Computed values

PBE+U run on Na2MnFeO3 [P212121, No. 19] finished: formation energy from the elements = -1.66 eV per atom
GW (G0W0 from PBEsol) run on GeSi2O6 [C2], +2% uniaxial strain along [001] finished: calculated minimum vertical band gap = 7.853 eV
PET-MAD-S 1.6 (machine-learned potential) run on Si3C2Ge [Cm, No. 8] finished: modulus of rigidity (Hill average) = 107.9 GPa, E_VRH = 261.6 GPa, Poisson's ratio ν_H in the Hill approximation = 0.212, polycrystalline longitudinal sound velocity = 8.780 km s⁻¹, transverse sound velocity v_t of the polycrystalline aggregate = 5.309 km s⁻¹, elastic Debye temperature θ_D = 741.6 K
MACE-MPA-0 (machine-learned potential) run on Ba2PbZrO6 [P4/mmm] finished: lowest ω_opt(Γ) (< 0 if imaginary) = -60.51 cm^-1
GFN1-xTB (tight binding) run on CGeSi14 [P-42m] finished: incompressibility = 94 GPa
PET-MAD-S 1.6 (machine-learned potential) run on Hf4ZrN5 [I4/mmm, No. 139] finished: atomic volume = 11.7 Å3/atom
r2SCAN run on tantalum phosphide [I41md, No. 109] finished: modulus of rigidity (Hill average) = 124.8 GPa, E_VRH = 313.0 GPa, elastic stiffness constant C11 = 371.5 GPa, elastic stiffness constant C12 = 165.2 GPa, elastic stiffness constant C13 = 135.2 GPa, elastic stiffness constant C33 = 308.4 GPa
PBE run on Mg2HfSiO6 [R3, No. 146], [0001] axis strained by +2.4%, remaining dimensions unchanged finished: calculated bandgap = 4.73 eV
WC run on smithsonite (zinc carbonate), (0001) biaxial strain, ε = +1% finished: harmonic mean of the directional hole effective masses = 1.676 m_0, elastic strain energy = 1.672 meV atom⁻¹, mean biaxial stress (tension positive) = 2.871 GPa
HSE06 run on MgS3 [Pmm2] finished: calculated bandgap = 0.00 eV
SCAN run on HfTa2Nb2Ge5 [R3m, No. 160] finished: electronic DOS in a window of about ±0.2 eV centered on the Fermi energy = 0.483 states/eV per atom
PBEsol run on In2O3 [P-3m1] (remark: doubtful) finished: harmonic mean of the directional hole effective masses = 1.484 m_0
revTPSS run on Al4PSb3 [Amm2, No. 38] finished: calculated bandgap = 0.47 eV
LDA run on Cd3ZnTe4 [Cm], +1.5% biaxial strain in the (001) plane finished: harmonic mean of the directional hole effective masses = 0.173 m_0, elastic strain energy = 2.570 meV atom⁻¹, mean biaxial stress (tension positive) = 0.847 GPa
PBEsol run on NaFeSn2O6 [C2/c, No. 15], (001) biaxial strain, ε = +1.6% (remark: not the ground state; doubtful) finished: electron effective mass = 1.89 m_0
PET-OMat-S (machine-learned potential) run on Sn2GeSi [Pmm2, No. 25], (001) biaxial strain, ε = -1.5% finished: elastic strain energy = 3.379 meV atom⁻¹, mean biaxial stress (tension positive) = -1.190 GPa